Compound & Space group & Case & Method & Remark & Result \\
\hline
ordered Ga0.25Al0.75P & P-43m, cubic & Re(Ga), ordered phase of the alloy & DFT (r2SCAN) & - & shortest Re–P bond length, q = +2 2.32 angstrom; Re off-site displacement, q = +2 0.01 angstrom; shortest Re–P bond length, q = +1 2.33 angstrom; Re off-site displacement, q = +1 0.01 angstrom; shortest Re–P bond length, q = 0 2.33 angstrom; Re off-site displacement, q = 0 0.00 angstrom \\
reconstructed alpha-cristobalite SiO2(101) slab with NH2, 2.5 HCl per nm² adsorbed & - & removal of one surface atom as H2O(g), surface area of 1.63 nm² per cell & HSE06//r2SCAN+rVV10 & not checked against measurements; an upper bound; the surface is metastable, as it has a lower form & energy cost of removal at the easiest site found, with any ligands abstracted from the surface 2.70 eV \\
gaseous ZnS & - & name: zinc monosulfide & binary-encounter-Bethe (BEB) theory on G0W0 levels//ωB97X-D3(BJ) & not checked against measurements & total electron-impact ionization cross section at 10 eV 0.652 Å²; total electron-impact ionization cross section at 12 eV 1.71 Å²; total electron-impact ionization cross section at 15 eV 3.22 Å²; total electron-impact ionization cross section at 20 eV 4.99 Å²; total electron-impact ionization cross section at 30 eV 7.09 Å²; total electron-impact ionization cross section at 50 eV 8.27 Å² \\
amorphous InGaZnO4 capped with amorphous Al2O3 & - & In atom (bonded to 5 O at 2.11 to 2.41 Å and 1 Cl at 2.58 Å; bonded to the added Cl; 0.4 Å into the amorphous Al2O3 from the interface) at an O vacancy with added Cl (charge +1; 2.1 Å into the amorphous Al2O3 from the interface) in a stack & r2SCAN ΔSCF on HSE06 geometries & atoms' shifts narrowly missed their lab check; one small model of the interface; includes a wider rearrangement of the stack & defect-induced shift in the In 3d binding energy of the same atom 0.74 eV \\
a Si vacancy near the interface of Al2O3 on Si(001) & - & 8.6 Å into the Si from interface 1, the upper (001) face of Si against Al2O3, at a site bonded to 4 Si & HISS & one site in one model; a nearby site is lower; a lower state of another sort isn't counted; the defect moves or rebonds away from this site; the same calculation in HSE06 missed its lab check & effective Hubbard correlation energy U of the defect at charge 0 0.32 eV; effective Hubbard correlation energy U of the defect at charge -1 0.61 eV \\
reaction Al(C2H5)3* → Al(C2H5)2* + C2H5* on Al-terminated RuAl(100) precovered with 1.9 dmbd per nm² & - & 1.61 nm² cell, dmbd: 2,3-dimethylbutadiene & rev-vdW-DF2 & this method missed its lab check on clean surfaces' barriers; the layer rearranges into a higher form than its reference, and a lower one may exist; the clean surface's cell may differ in width & transition-state destabilisation relative to the clean surface, both energies referenced to the gas (positive = less stable) 1.45 eV \\
zinc-blende AlP & F-43m & B on P's site, neutral, 2 unpaired electrons, 1e20 defects/cm³ & PBEsol (partly with r2SCAN force constants) + T-matrix and Boltzmann transport & the same calculation in r2SCAN missed its lab check; leaves out scattering by the defect's spin or reorientation; rough, as its electronic state depends on the k-points & avg. phonon-defect scattering rate (ΔIFC only, f = 1 THz) 1.3 ns⁻¹; avg. phonon-defect scattering rate (ΔIFC only, f = 1.5 THz) 13 ns⁻¹; avg. phonon-defect scattering rate (ΔIFC only, f = 2 THz) 100 ns⁻¹; avg. phonon-defect scattering rate (ΔIFC only, f = 3 THz) 99 ns⁻¹; avg. phonon-defect scattering rate (ΔIFC only, f = 4 THz) 78 ns⁻¹; avg. phonon-defect scattering rate (ΔIFC only, f = 6 THz) 70 ns⁻¹ \\
gaseous SnH2(SiH3) & - & name: dihydrido(silyl)tin & G0W0@ωB97X-D3(BJ)//ωB97X-D3(BJ) & not checked against measurements & binding energy of the occupied level numbered 7 from the HOMO, degenerate sets counted once 16.2 eV; binding energy of the occupied level numbered 8 from the HOMO, degenerate sets counted once 18.3 eV \\
rearranged form of bare β-Si3N4(0001), after adsorbing 5.3 Cl per nm² & - & reaction HCl(g) → Cl(surface) + 1/2 H2(g), 1.50 nm² cell & rev-vdW-DF2//r2SCAN+rVV10 & not checked against measurements; a rebuilt layer, which a real surface needn't reach; its edge-sharing tetrahedra may be unusually reactive & average reaction energy from zero to this coverage -1.32 eV \\
pristine Mo(110) after an uptake of 4.8 Cl atoms nm⁻² & - & recoil ejection of Cl from the surface, Cl sitting 0.01 Å below the top atom, 3-fold coordinated to substrate Mo, one run after a 4.749 eV kick straight out along the normal, lateral cell area 0.84 nm², 0 K & r2SCAN molecular dynamics & - & site-projected magnetic moment of the Cl (atomic spheres) at 10.28 fs 0.00 μB; site-projected magnetic moment of the Cl (atomic spheres) at 22.4 fs 0.00 μB; site-projected magnetic moment of the Cl (atomic spheres) at 36.72 fs 0.00 μB; site-projected magnetic moment of the Cl (atomic spheres) at 50.86 fs 0.00 μB; site-projected magnetic moment of the Cl (atomic spheres) at 71.02 fs 0.00 μB; site-projected magnetic moment of the Cl (atomic spheres) at 94.45 fs 0.33 μB \\
In-Zn-O in the amorphous phase (In:Zn at. ratio 1:2) & - & O atom (of those within 4 Å) whose 1s level changes most at an O vacancy (charge +2) & HSE06 ΔSCF on r2SCAN geometries & not checked against measurements; a learned potential made the glass; some sites aren't minima in HSE06; some sites include a lasting rearrangement of the glass & 1σ of the O 1s CLS (N = 31 sites) 0.36 eV \\
interstitial H near the interface of orthorhombic HfO2(100) on amorphous Al2O3 & - & 1.5 Å into the orthorhombic HfO2 from interface 1, bonded to 1 Hf + 1 O at charge +1, bonded to 2 Hf at charge -1 & hybrid DFT (HSE06) & one site in one model; this method missed its lab check; includes rebonding & total mass-weighted displacement, +1/-1 11.0 amu^½ Å \\